Crystal	Space group	Case	Method	Result
Ba₂ZrSnO₆	Fm3̄m, no. 225	(001)-plane biaxial strain: +1%	PET-OMat-S (machine-learned potential)	E_strain 2.585 meV/atom; mean in-plane stress σ∥ (positive = tensile) 2.735 GPa
PtPdTe₄	P2₁/c, no. 14	-2.4% [001] uniaxial strain	PET-OMAD-S (machine-learned potential)	E_strain 2.767 meV/atom; uniaxial stress σ (positive in tension) -1.605 GPa
SrPbHfTiO6	I-4	+1% biaxial strain in the (100) plane	MACE-MPA-0 (machine-learned potential)	E_strain 1.704 meV/atom; mean in-plane stress σ∥ (positive = tensile) 1.915 GPa
CaCuO2	P4/mmm	+3.6% biaxial strain in the (001) plane	MACE-MPA-0 (machine-learned potential)	E_strain 36.65 meV/atom; mean in-plane stress σ∥ (positive = tensile) 12.67 GPa
rhombohedral bismuth ferrite	-	(0001)-plane biaxial strain: -0.75%	SevenNet-l3i5 (machine-learned potential)	E_strain 1.173 meV/atom; mean in-plane stress σ∥ (positive = tensile) -1.941 GPa
HfSSe	P3m1, no. 156	(0001)-plane biaxial strain: +1.5%	rev-vdW-DF2	E_strain 4.888 meV/atom; mean in-plane stress σ∥ (positive = tensile) 2.160 GPa
MoAl₂	I4₁/amd, no. 141	(001)-plane biaxial strain: +1%	PET-OMAD-S (machine-learned potential)	E_strain 1.869 meV/atom; mean in-plane stress σ∥ (positive = tensile) 1.995 GPa
Hf₂Mo₂CN₃	P6̄m2, no. 187	-1.5% [112̄0] uniaxial strain	PET-MAD-S 1.6 (machine-learned potential)	E_strain 2.894 meV/atom; uniaxial stress σ (positive in tension) -5.621 GPa
silica	Fd3̄m, no. 227	+2% (110) biaxial strain, out-of-plane dimension fixed	PW91	E_strain 13.38 meV/atom; mean in-plane stress σ∥ (positive = tensile) 5.830 GPa
LiNbO3-type zinc metagermanate	-	+2% (101̄0) biaxial strain, out-of-plane dimension fixed	PET-OMat-S+D3(BJ) (machine-learned potential)	E_strain 9.884 meV/atom; mean in-plane stress σ∥ (positive = tensile) 7.772 GPa
bismuth oxyselenide	I4/mmm, no. 139	(110)-plane biaxial strain: -0.8%	RPBE	E_strain 1.079 meV/atom; mean in-plane stress σ∥ (positive = tensile) -1.089 GPa
Ba₃Al₃SiGe₂	R32, no. 155	(0001)-plane biaxial strain: +1.5%	PET-MAD-S 1.6 (machine-learned potential)	E_strain 4.958 meV/atom; mean in-plane stress σ∥ (positive = tensile) 1.780 GPa
InGa₃Se₂S₂	P3m1, no. 156	+1.5% [11̄00] uniaxial strain	r²SCAN+D4	E_strain 1.520 meV/atom; uniaxial stress σ (positive in tension) 1.327 GPa
ordered Ga₀.₂₅Al₀.₇₅N	P3m1, no. 156	-1.5% (0001) biaxial strain, out-of-plane dimension fixed	PBE	E_strain 7.990 meV/atom; mean in-plane stress σ∥ (positive = tensile) -7.800 GPa
GeScSb3S7	P3m1	-3% uniaxial strain along [0001]	LDA	E_strain 3.053 meV/atom; uniaxial stress σ (positive in tension) -1.581 GPa
K₄ZnP₂	R3̄m, no. 166	+1% (0001) biaxial strain, out-of-plane dimension fixed	CHGNet 0.3.0 (machine-learned potential)	E_strain 0.643 meV/atom; mean in-plane stress σ∥ (positive = tensile) 0.305 GPa